C2H7N3O2 (P-1, triclinic), under 4 GPa / HISS / calculated band-gap energy: 5.44 eV
rock-salt CTa, +1.6% strain along the [110] axis, no transverse cell relaxation / DFT (PBEsol) / N(E) within ~0.2 eV of EF: 0.310 states/eV per atom / average band velocity magnitude at EF: 9.613 10⁵ m/s / elastic strain energy: 5.389 meV atom⁻¹ / σ (uniaxial, tension positive): 9.899 GPa
LuHI2 (P63/mmc), on the lattice of LaHI2 / rev-vdW-DF2 / electron band mass: 0.74 m₀
SiSn (Fm-3m, cubic) / SCAN / calculated band-gap energy: 0.00 eV